DFT results

Formula	Symmetry	Case	Method	Remark	Mean electron effective mass [electron masses]
ordered Ge0.25Si0.75O2	Immm, No. 71	-1.5% biaxial strain parallel to (010)	r²SCAN	-	0.47
Cd2 F6 Mg1	P-3m1, No. 164	-	GGA-PBEsol	-	0.45
CdSnPbCl6	P312	-	GGA-PBEsol	-	0.37
ordered GaTe0.25Se0.25S0.5	-	2D form	PBEsol+D3(BJ)	-	0.20
B2 N6 Sc3 Y1	Cm, No. 8	-3% biaxial strain parallel to (100), zero out-of-plane strain	LDA	-	1.00
α-manganous sulfate	-	+1.5% biaxial strain parallel to (100)	GGA-PBE	-	2.01
ZrPCl	P-4m2	-	GGA-PBEsol	-	0.21
Cu1 I1 In1 P1	I212121, No. 24	+4.5% shear deformation between [010] and [001]	GGA-PBE	doubtful: the gap is so narrow that the bands may be inverted	0.06
ordered HfSnS3.5Te0.5	Cm, No. 8	-	r²SCAN	doubtful: the gap is so narrow that the bands may be inverted	0.27
ordered Mg0.5Zn0.5O	R3m, No. 160	under 4 GPa pressure	r²SCAN	-	0.29
ordered PbGe0.5Si0.5O4	P3, No. 143	-	LDA	-	0.61
ferroelectric orthorhombic hafnium(IV) oxide	-	-	r²SCAN	-	1.88
Ga2 N3 Y1	C2/c, No. 15	same cell size and shape as YSc2N3	GGA-PBEsol	-	0.11
Ga1 O4 Sc1 Zn1	R3m, No. 160	same cell size and shape as ScZnInO4	AM05	-	0.24
ordered GeZr0.5Ti0.5O3	P4/mmm, No. 123	-	r²SCAN	-	0.28
In1 N3 Sc2	P-3m1, No. 164	-	GGA-PBE	-	0.36
ordered In0.25Ga0.75Se0.75S0.25	P3m1, No. 156	-	PBE+D3(BJ)	-	0.12
Ge1 O7 Sc2 Si1	Cm, No. 8	-	GGA-PBEsol	doubtful	2.40
K1 Mg1 Sb1	P4/nmm, No. 129	-1.5% biaxial strain parallel to (001)	PW91	-	0.29
Al1 In1 O3	P63/mmc, No. 194	+1.5% biaxial strain parallel to (0001)	GGA-PBEsol	-	0.26
MgBiSbSe4	C2/m	-1% uniaxial strain along [100]	GGA-PBEsol	doubtful: the differences between the cells may be largely numerical noise or rounding	0.28
Nb1 O5 Ta1	P21/m, No. 11	-	GGA-PBE	-	0.57
ordered CuGa0.5Al0.5O2	P-3m1, No. 164	-	LDA	-	0.55
ordered Ta0.5Nb0.5N	C2, No. 5	under uniaxial strain of -1.2% in the [100] direction	GGA-PBE	doubtful	0.48